Calculated properties

## MoO₂(C₂H₅)Cl(ads) on Mo(110)
rev-vdW-DF2 results
shortest bond from adsorbate Mo to surface Mo: 2.48 Å
shortest bond from adsorbate C to surface Mo: 2.55 Å
shortest bond from adsorbate H to surface Mo: 2.08 Å
shortest bond from adsorbate Cl to surface Mo: 2.72 Å
shortest bond from adsorbate O to surface Mo: 2.10 Å
Mo-C bond length within the adsorbate: 2.17 Å